| Compound | Space group | experiment | Method | Formation energy [eV/atom] |
|---|---|---|---|---|
| chalcopyrite SnZnAs2 | I-42d | formation enthalpy = -58.6 kJ/mol | revPBE+D3 | -0.1 |
| MoAg2I4O14 | C2/c | - | HSE06 | -0.5 |
| chalcopyrite InLiTe2 | - | - | PBE | -0.6 |
| FeB-type ThSi | - | formation enthalpy = -126 kJ/mol (298 K) | optB88-vdW | -0.6 |
| stephanite (Ag5SbS4) | - | - | rev-vdW-DF2 | -0.1 |
| CaSiN2 | Pbca | - | BEEF-vdW | -1.2 |
| antiferroelectric orthorhombic HfPbO3 | - | - | revPBE | -2.4 |
| SnAg2BaS4 | I222 | - | LAK | -1.0 |